DFT results

With r²SCAN+rVV10, we obtain for OsOF4 (space group P21/c, No. 14) a formation energy of -1.73 eV per atom.
With DFT (r2SCAN), we obtain for Ba4Pb2Zn4B14O31 (space group P1) a formation energy of -2.54 eV per atom.
With r²SCAN+rVV10, we obtain for the potassium lithium neptunium iodide KLi2NpI6 (space group R3, No. 146) a formation energy of -1.41 eV per atom.
Calculations on Ti2Nb6Mo intermetallic (space group P-1, No. 2) with DFT (r2SCAN) yield a formation energy of 0.00 eV per atom.
With r²SCAN+U, we obtain for CoCO3 (space group R-3c, No. 167) a formation energy of -1.52 eV per atom. In experiments on it, the formation enthalpy is -713 kJ/mol (298 K).
With DFT (r2SCAN), we obtain for the lanthanum iridium germanide La8IrGe2 (space group C2/m, No. 12) a formation energy of -0.54 eV per atom.
Calculations on the yttrium cobalt carbide YCoC2 (space group Cc, No. 9) with DFT (r2SCAN) yield a formation energy of -0.39 eV per atom.
With DFT (r2SCAN), we obtain for Y2Ge2O7 (space group P-1) a formation energy of -2.82 eV per atom.